Simulation summary

[RPBE] N₂H₄ on W(110) with one threefold-hollow O per two surface W atoms in a (2×1) arrangement, coverage 0.88 × 10¹⁴ cm⁻², molecular state: shortest bond length between an N atom of the adsorbate and an W atom of the surface = 2.35 Å